First-principles data

Task: estimate the r²SCAN result for the (100) surface of spinel CdIn2O4 (Fd-3m) (remark: may be polar).
Answer: surface formation energy 1.47 J/m2

Q: What does r²SCAN give for Sr₇Sn(BO₃)₆ (R3̄)?
A: The lattice thermal conductivity along the a axis at 300 K from the Boltzmann transport equation with r2SCAN is 1.11 W m-1 K-1, the lattice thermal conductivity along the b axis at 300 K (BTE, r2SCAN) is 1.11 W m-1 K-1, the κ_ph ∥ c (300 K, BTE, r2SCAN) is 1.29 W m-1 K-1, the κ-weighted median phonon MFP (r2SCAN, BTE, 300 K) is 8.9 nm, the κ_L (avg., isotopically pure, 300 K, r2SCAN-BTE) is 1.18 W m-1 K-1 and the proportion of heat-carrying phonon scattering due to four-phonon interactions in an r2SCAN BTE calculation at 300 K is 22.6 %.